1. Li1 Se2 Y1 (R-3m): DD-r2SCANH with spin-orbit coupling computed band gap 2.70 eV
2. Ag1 Lu1 Pb1 (P6_3mc): DFT (r2SCAN) computed band gap 0.00 eV
3. H6 Mg2 Ru1 (Fm-3m): PBEsol, with HSE06's band energies hole transport lifetime τtr 2 fs, full-matrix-element hole mobility along the axis where it is largest 0 cm²/(V s), m*_DOS,h (HSE06 bands) 24.89 m₀, hole mobility weighted by the density-of-states effective mass to the power 3/2 30 cm²/(V s), acoustic-phonon contribution to the hole resistivity, to the nearest 5% 5 %
4. K1 Mg1 Na2 P1 (P4/nmm): DFT (r2SCAN) mean atomic volume 30.2 Å^3/atom
5. zircon-type LuVO4 (I4_1/amd): DFT (r2SCAN) relative coherence contribution to the lattice thermal conductivity at 300 K (BTE, r2SCAN) 5 %, max-to-min anisotropy ratio of the phonon thermal conductivity at 300 K from r²SCAN BTE calculations 1.21, κ_lat along the lowest-conductivity axis (T = 300 K, BTE, r²SCAN) 6.41 W m-1 K-1, average relative linewidth ⟨Γ/ω⟩ at 300 K from the r2SCAN phonon Boltzmann equation 2.3 %, lattice contribution to the thermal conductivity at 300 K, maximized over direction (Boltzmann equation, r2SCAN functional) 7.76 W m-1 K-1, thermal-conductivity-weighted median phonon mean free path at 300 K from r2SCAN BTE calculations 27.8 nm
6. Fe1 Rh2 Zn1 (Fm-3m): DFT (r2SCAN) mean atomic volume 13.2 Å^3/atom
7. Zn2Ge2SbP3 (C2): hybrid DFT (HSE06) computed smallest direct gap 1.42 eV, theoretical density 4.63 g/cm3, E_hull (compound itself excluded from the hull) 44 meV/atom
8. F3 Sn1 (R-3): a symmetry test for piezoelectricity absolute c-axis piezoelectric strain coefficient d33 0.0 pC/N, maximum electromechanical coupling coefficient k_t² 0.0 %, maximum longitudinal piezoelectric coefficient d33 0.0 pC/N, e33,max 0.00 C/m2, maximum e31,f 0.00 C/m2, maximum longitudinal piezoelectric voltage coefficient 0 mV m/N
9. Ga1 Na1 O4 Zn2 (I-42m): hybrid DFT (HSE06) computed band gap 3.35 eV
10. MgNiAl2 (Cmcm): r2SCAN, for the best-conducting or the mean polarisation ħω_p of the lowest plasmon (most conductive polarisation or polarisation average) 16.28 eV
11. YSiBr (P-3m1): r2SCAN+rVV10 width of the spectral range with hyperbolic behavior 1.73 eV, CIELAB chroma 14, CIE L* 70, a* 9, yellowness (b*) 12, smallest principal plasma frequency ħω_p 0.26 eV
12. H4BN (Amm2): hybrid DFT (HSE06) computed smallest direct gap 6.39 eV
13. Bi1 Ca1 Po2 Y2 (P-3m1): DFT-PBEsol ρ(300 K) 30.9 μΩ·cm
14. Ba1 Li2 Se4 Si1 (I-42m): time-dependent LDA energy of the dominant peak in the electron energy-loss spectrum from time-dependent DFT 17.7 eV
15. ordered HfSe0.5S2.5 (Pm): HSE06+D3 mean atomic volume 20.0 Å^3/atom
16. Ac1 Ca2 Pd1 (Pnma): DFT (r2SCAN) mean atomic volume 33.8 Å^3/atom
17. Bi3 Ir1 Zr5 (P6_3/mcm): a learned potential, quasi-harmonic to first order, on a structure that the potential relaxed and DFT didn't orientationally averaged coefficient of linear thermal expansion α at 300 K from a machine-learned interatomic potential 10.3 10⁻⁶/K, mean αL (ML potential, 300–1000 K) 10.6 10⁻⁶/K, mean Grüneisen constant at 300 K using a machine-learned force field 1.94, MLIP-predicted isochoric thermal pressure coefficient at 300 K 3.55 MPa/K, MLIP-predicted coefficient of thermal expansion αa at 300 K 10.2 10⁻⁶/K, linear thermal expansivity parallel to b at T = 300 K (machine-learned force field) 10.2 10⁻⁶/K
18. Cl7 Mg2 Rb3 (I4/mmm): G₀W₀@r2SCAN (with r2SCAN's spin-orbit coupling added) computed smallest direct gap from G0W0 with spin-orbit coupling 8.40 eV, computed G₀W₀+SOC gap difference Eg(direct) − Eg(fundamental) 0.30 eV
19. Mg1 Nb2 O5 (Cmcm): DFT-PBEsol mean atomic volume 12.4 Å^3/atom
20. Al1 Ca1 H1 Si1 (P3m1): DFT (r2SCAN) enthalpy of formation -0.47 eV/atom
21. Cl6 Cs2 Cu1 H1 (C2/m): r2SCAN+rVV10 enthalpy of formation -1.35 eV/atom
22. Br6 Cd1 Cs2 Sr1 (R-3m): hybrid DFT (HSE06) computed band gap 4.46 eV
23. Cs2HfO3 (Cmcm): r2SCAN+rVV10 theoretical density 5.44 g/cm3, E_hull (compound itself excluded from the hull) 109 meV/atom, atomization energy per atom 5.45 eV/atom
24. O23 Si12 (P2_1): DFT (r2SCAN) mean atomic volume 14.3 Å^3/atom